formula; case; theory; remark; result
Al substituting for Si at the coincidence interface of tetragonal WSi2(110) with N-terminated TiN(111); one solute atom per 0.71 nm², matched at 4:9 surface cells, rotated by 0.2°, TiN strained by 1.2% and 0.4%; r²SCAN; "not checked against measurements; an idealized interface, with no sites tried inside the TiN; may not be fully relaxed; the fracture surfaces are metastable"; impurity segregation energy to the cleaved TiN face from substitutional solution in bulk WSi2 (negative favours segregation) -0.63 eV
Al substituting for Si at the coincidence interface of tetragonal WSi2(110) with Ta-terminated WC-type TaN(0001); A = 0.71 nm² per solute, coincidence lattice of 4:9 surface meshes, azimuthal rotation 0.2°, TaN strained by 3.1% and 2.3%; r²SCAN; "not checked against measurements; an idealized interface, with no sites tried inside the TaN; the host has moments that may be an artifact; the conductor would break within itself first"; free-surface segregation energy from a substitutional site in bulk WSi2 (negative if bound), solute on the WSi2 fracture surface -0.10 eV